First-principles data

clean Rh(111) surface, surface Rh atom (bonded to 9 Rh, and to O of the adsorbate; 0.1 Å above the adsorbate-free surface's top heavy atom; one of 2 alike) beside intact adsorbed hexafluoroacetylacetone (enol), surface coverage 1.01 nm⁻² / PBEsol ΔSCF on r2SCAN+rVV10 geometries (remark: its lab check passed, but had no case like this) / Rh 3d5/2 core-level binding energy relative to E_F (calibrated against one experimental peak) 306.84 eV / Rh 3d5/2 BE shift from the substrate signal -0.38 eV